crystal, space group, theory, remark, E_form [eV/atom]
Ir2Si, Fm-3m, RPA@r²SCAN, -, -0.39
InGaAl2Sb4, P-4m2, LDA, doubtful: it includes the strain energy of another functional's geometry, -0.12
AlSe, R3m, HSE06+D3(BJ), -, -0.79
NaCa2AsO, P4/mmm, PBEsol+D3(BJ), doubtful: it includes the strain energy of another functional's geometry, -1.77
cubic antiperovskite Sr3GeO, -, SevenNet-0 (machine-learned potential), -, -1.44
TiTa2W, P4/mmm, SevenNet-l3i5 (machine-learned potential), -, -0.06
LaAlSeS, Pm, PET-OMat-S (machine-learned potential), -, -1.39
Ba2Zr2AsP, Imma, PET-OMAD-S (machine-learned potential), -, -0.91
Al5P2As2Sb, R3m, GGA-PBEsol, -, -0.39
KRbTeSe, P3m1, r²SCAN, -, -1.04
Ag2HgSiSTe3, Cm, TM, -, -0.09
NaBeSb, P-6m2, HSE, -, -0.24
RbLiHgTe2, Cmme, r²SCAN, -, -0.87
HgSnBiP, I212121, HSE, -, 0.09
YScInAl, P4mm, r²SCAN+D3(BJ)-ATM, -, -0.52
CaLa2Cd3, P4/mmm, HSE, -, -0.37